Calculated properties

Formula & Space group & System & Functional & Theoretical lowest direct bandgap [eV] \\
\hline
rhombohedral lithium metaantimonate (LiSbO3) & #167 & (11-20) surface, 5.2 Å slab & PBEsol & 1.481 \\